Computed values

- Ge2P4Si (#11): PET-OMat-S (machine-learned potential) formation energy from the elements 0.18 eV atom⁻¹
- Al3Co2PdZr3 (#189): PET-OMat-S (machine-learned potential) formation energy from the elements -0.64 eV atom⁻¹
- AuHg3Sr4 (#25): DFT (PBEsol) (remark: doubtful: it relaxed to a cell whose proportions differ from the given one's by over 8%) formation energy from the elements -0.59 eV atom⁻¹
- barium tungsten oxide (#63): DFT (PBEsol) formation energy from the elements -2.64 eV atom⁻¹; vs experiment: BaWO4 (I41/a): formation enthalpy -402 kcal/mol (298 K)
- AuNi9Sb2 (#123): r2SCAN meta-GGA formation energy from the elements -0.04 eV atom⁻¹
- AgFe2Ru9 (#123): PET-OMat-S (machine-learned potential) formation energy from the elements 0.29 eV atom⁻¹
- Pt5O8 (F-43m): r2SCAN meta-GGA formation energy from the elements -0.26 eV atom⁻¹
- K2HgSiSe4 (I-42m): HSE06 hybrid DFT formation energy from the elements -0.87 eV atom⁻¹